DFT results

Li<sub>2</sub>BeCl<sub>4</sub> in R-3 / r2SCAN0 / calculated E<sub>g</sub>: 8.47 eV
La<sub>2</sub>Er<sub>2</sub>In<sub>3</sub>Al in Fmm2 / r²SCAN (remark: 4f levels left out) / calculated E<sub>g</sub>: 0.00 eV
HoMnPS in P21/c / r2SCAN+rVV10 (remark: 4f levels left out) / calculated E<sub>g</sub>: 0.91 eV
MnIr3 in P63/mmc / r²SCAN / calculated E<sub>g</sub>: 0.00 eV
Sc<sub>5</sub>C<sub>2</sub> in I4<sub>1</sub>/a / r²SCAN / calculated E<sub>g</sub>: 0.00 eV
ZnNi<sub>2</sub>GeO<sub>5</sub> in C2 / r2SCAN+U / calculated E<sub>g</sub>: 0.93 eV
NaLaTc<sub>2</sub>O<sub>6</sub> in Pmn2<sub>1</sub> / HSE / calculated E<sub>g</sub>: 2.58 eV
Cs4Ag2VPS8 in P-1 / HSE / calculated E<sub>g</sub>: 2.56 eV
Ag<sub>7</sub>Mg<sub>7</sub>Fe<sub>3</sub>AlO<sub>3</sub>F<sub>27</sub> in P3 / r2SCAN+U / calculated E<sub>g</sub>: 1.07 eV
Zr3O2 in Cmc21 / r²SCAN / calculated E<sub>g</sub>: 0.00 eV
W<sub>2</sub>MnB<sub>4</sub> in Immm / GGA-PBEsol / calculated E<sub>g</sub>: 0.00 eV
Be<sub>3</sub>Sb<sub>2</sub>P<sub>4</sub> in P2<sub>1</sub>/m / r2SCAN+rVV10 (remark: without spin-orbit coupling) / calculated E<sub>g</sub>: 0.08 eV